1. a single W adatom on Al(111) under 1.5% of biaxial compression: r²SCAN+rVV10 (remark: the adatom is metastable, as it's lower once it enters or rearranges the surface) energy change on exchange with a surface atom -3.635 eV
2. isolated V adatom on W(100): r²SCAN+rVV10 (remark: the program warned about an electronic state; the slab's magnetism may be an artefact) energy change on exchange with a surface atom 0.042 eV
3. single W adatom on the Cu(111) surface whose outermost layer is one-quarter Sb: r²SCAN+rVV10 (remark: the adatom is metastable, as it's lower once it enters or rearranges the surface; functionals disagree on its spin; the added element's arrangement is assumed) energy change on exchange with a surface atom -2.518 eV
4. a single W adatom on Mo(110) with Mg in a quarter of its top layer: r²SCAN+rVV10 (remark: the added element's arrangement is assumed) energy change on exchange with a surface atom -2.258 eV
5. a single Al adatom on Au(111) under 3% of biaxial compression: r²SCAN+rVV10 energy change on exchange with a surface atom -0.327 eV
6. single W adatom on the Ta(110) surface whose outermost layer is one-quarter Zn: r²SCAN+rVV10 (remark: the added element's arrangement is assumed) energy change on exchange with a surface atom -2.095 eV
7. isolated Ta adatom on Ir(110): DFT (PBEsol) energy change on exchange with a surface atom -0.465 eV